Computed values

[r2SCAN] LaAgGa6 in P4/mmm, #123: ΔHf = -0.38 eV atom⁻¹
[HLE17] ordered AlP0.5Sb0.5 in Pmc21, #26, at a pressure of 2 GPa: calculated Eg = 1.61 eV
[MS-PBEl] RbKNaP in P63mc, #186: ΔHf = -0.25 eV atom⁻¹
[PBEsol] CaMg2As2O8 in P-3, #147: minimum optical phonon frequency ω_min at the Γ point (imaginary modes negative) = 55.05 cm^-1, average high-frequency dielectric constant = 2.757, static refractive index n(0) averaged over directions = 1.661, extraordinary minus ordinary refractive index = -0.003